Computed values

* AlN (aluminum nitride), -0.8% uniaxial strain along [11-20]: PBEsol mh* (harmonic average over directions) 0.658 m_e, ΔE vs. the undeformed cell 0.695 meV per atom, uniaxial stress (+ tensile, − compressive) -2.589 GPa